DFT results

- Ca3PdIn3Ge2 (P-62m): r2SCAN size of the Pd NMR quadrupolar coupling C$_Q$ 65.5 MHz, highest zero-field quadrupole resonance frequency of the Pd nuclei 19.6 MHz, zz component of the In electric-field-gradient tensor in its principal axis system -9.27 ×10²¹ V/m², EFG asymmetry parameter η at the In site 0.32, size of the In NMR quadrupolar coupling C$_Q$ 173 MHz, highest zero-field quadrupole resonance frequency of the In nuclei 28.6 MHz
- InUCl6 (R-3): r2SCAN+U convex hull distance ΔE$_{hull}$ 186 meV atom⁻¹, theoretical density 3.59 g cm⁻³
- V4AgGaC2 (P-6m2): r2SCAN (remark: metallic, and in good metals electrons carry most of the heat) electronic thermal conductivity κ$_e$ at 300 K estimated using the Wiedemann-Franz law 25 W/m-K, Pugh ratio (K/G) 1.81, compressional wave velocity 6.64 km s⁻¹, v$_t$ 3.75 km s⁻¹, Debye-averaged speed of sound 4.17 km s⁻¹, characteristic Debye temperature Θ 540 K, minimum lattice contribution to the thermal conductivity 1.5 W/m-K
- monoclinic FeN$_2$F$_2$ (C2/m, monoclinic): r2SCAN+rVV10 convex hull distance ΔE$_{hull}$ 87 meV atom⁻¹, crystal binding energy relative to isolated atoms 4.62 eV/atom, theoretical density 2.86 g cm⁻³
- YMg2Ti3S8 (R-3m): r2SCAN cell volume per atom 21.1 A^3/atom
- tetragonal Cr$_3$Fe$_2$N (P4$_1$2$_1$2, tetragonal): r2SCAN net magnetic moment μ 0.44 μ_B/atom
- tetragonal Hf$_2$Au$_3$ (I4/mmm, tetragonal): r2SCAN λ at the reflectance dip 410 nm, reflectance at the dip minimum 39 %
- trigonal Y$_2$Pt$_4$GaAl (P$\bar{3}$m1, trigonal): r2SCAN unscreened intraband plasma energy 4.90 eV, smallest principal Drude plasma energy ħω_p 4.11 eV, first (lowest) plasmon energy 13.61 eV, plasmonic FOM (−Re ε/Im ε) at 633 nm 0.43, α$_s$ (opaque sample) 39 %, visible light transmittance of a 10 nm film 38 %